Within DFT-r2SCAN, CsCl-type HoMg is found to have a plasma frequency of 4.30 eV, a rms Fermi velocity of 4.03 ×10⁵ m/s and a resistivity times mean free path of 11.4 ×10⁻¹⁶ Ω m².